{"formula": "a shorted capacitor of tetragonal (P4mm) PbZr0.5Ti0.5O3 (001) between Rh-ended RhAl(001) electrodes", "case": "17 cation planes thick, ending in (Zr,Ti)O2, ordered alloy, CsCl-type RhAl strained to fit the film, abrupt single-domain model, at the interface that the polarization points away from", "xc": "r2SCAN+rVV10", "remark": "not checked against measurements; the electrode is strained by up to 5.2%", "areal density of O(film)–Rh(electrode) contacts [per nm²]": 12.6, "min. contact length (film O to electrode Rh) [Å]": 2.07, "mean contact distance between the film's oxygen and the electrode's rhodium atoms [Å]": 2.07, "areal density of Zr(film)–Rh(electrode) contacts [per nm²]": 12.6, "min. contact length (film Zr to electrode Rh) [Å]": 3.07, "mean contact distance between the film's zirconium and the electrode's rhodium atoms [Å]": 3.07}
{"formula": "short-circuited Rh(111)/Hf0.5Zr0.5O2(111)/Rh(111) capacitor with the film in the ferroelectric Pca2_1 phase", "case": "10 cation monolayers, chemically ordered alloy, epitaxially strained fcc Rh, ideal abrupt monodomain, nonpolar reference cubic fluorite, at the interface carrying the negative polarization bound charge", "xc": "r2SCAN+rVV10", "remark": "not checked against measurements", "areal density of O(film)–Rh(electrode) contacts [per nm²]": 8.8, "min. contact length (film O to electrode Rh) [Å]": 1.98, "mean contact distance between the film's oxygen and the electrode's rhodium atoms [Å]": 2.12, "areal density of Zr(film)–Rh(electrode) contacts [per nm²]": 17.7, "min. contact length (film Zr to electrode Rh) [Å]": 2.93, "mean contact distance between the film's zirconium and the electrode's rhodium atoms [Å]": 3.46}